Computed values

## anatase (TiO2), (001) plane strained biaxially by -1.6%
PET-OMat-S (machine-learned potential) results
energy relative to the unstrained cell: 5.134 meV/atom
mean in-plane stress, positive in tension: -4.234 GPa

## YKTe2 (R-3m, no. 166)
DFT (r2SCAN) results
volume: 36 Å³/atom

## YAuSe2 (C2/m)
hybrid DFT (HSE06) results
remark: doubtful
mean electron mass: 0.58 m_e

## Fe2Si (P-3m1, no. 164)
DFT (r2SCAN) results
remark: doubtful; without LO-TO splitting
top optical phonon: 375 cm-1

## Al6AgCa (P4/mmm, no. 123)
HISS+SOC results
density of states within about 0.2 eV of the Fermi level: 0.179 states/eV per atom

## Ag2NiSi (I-4m2, no. 119)
DFT (r2SCAN) results
remark: doubtful: it relaxed to a cell whose proportions differ from the given one's by over 8%
density of states within about 0.2 eV of the Fermi level: 0.431 states/eV per atom
mean Fermi velocity: 7.565 10⁵ m/s
elastic constant C11: -87.59 GPa
elastic constant C12: 357.5 GPa
elastic constant C13: 136.8 GPa
elastic constant C33: 143.9 GPa

## Ti2IrN (R-3m)
PET-OMat-S (machine-learned potential) results
remark: without LO-TO splitting
top optical phonon: 596 cm-1

## MoV2S5Te (P3m1, no. 156)
HISS results
net moment: 0.2 μB/atom

## Pd3Pt (Pmm2, no. 25)
HSE12s results
remark: doubtful
volume: 15 Å³/atom

## TaMoC2 (P-6), on the lattice of TaNbC2
HISS results
calculated band gap: 0.0 eV

## GeSi2 (P2/m)
TASK results
calculated smallest direct gap: 1.090 eV

## ReCaF6 (R-3, no. 148)
SevenNet-0+D3(BJ) (machine-learned potential) results
elastic constant C44: 20.38 GPa
Poisson's ratio (Hill average): 0.097
longitudinal speed of sound in a polycrystal: 2.377 km/s
transverse speed of sound in a polycrystal: 1.588 km/s
elastic Debye temperature: 202.8 K